gaseous ReOF, name: fluorooxorhenium
functional: ωB97X-D3(BJ)
distance between Re and O: 1.660 Å
distance between Re and F: 1.848 Å
angle F-Re-O: 142 °

gaseous ReO2, name: rhenium dioxide
functional: ωB97X-D3(BJ)
Re–O distance (center to ligand): 1.701 Å
θ(O–Re–O): 132 °

gaseous ReO3H, name: hydridotrioxorhenium
functional: ωB97X-D3(BJ)
Re–O distance (center to ligand): 1.690 Å
distance between Re and H: 1.670 Å
angle H-Re-O: 105 °
θ(O–Re–O): 114 °

gaseous ReO2⁻, triplet, anion of: rhenium dioxide
functional: ωB97X-D3(BJ)
Re–O distance (center to ligand): 1.726 Å
θ(O–Re–O): 135 °

gaseous ReO2Me, name: methyldioxorhenium
functional: ωB97X-D3(BJ)
Re–O distance (center to ligand): 1.681 Å
distance between Re and C: 2.019 Å
angle C-Re-O: 118 °
θ(O–Re–O): 117 °

gaseous ReO2Cl2⁻, singlet, anion of: dichlorodioxorhenium
functional: ωB97X-D3(BJ)
Re–O distance (center to ligand): 1.704 Å
Re–Cl distance (center to ligand): 2.340 Å
θ(Cl–Re–Cl): 84 °
minimum Cl-Re-O angle: 111 °
largest ∠Cl–Re–O: 112 °
θ(O–Re–O): 121 °

gaseous ReO2Me⁻, doublet, anion of: methyldioxorhenium
functional: ωB97X-D3(BJ)
Re–O distance (center to ligand): 1.723 Å
distance between Re and C: 2.120 Å
angle C-Re-O: 115 °
θ(O–Re–O): 130 °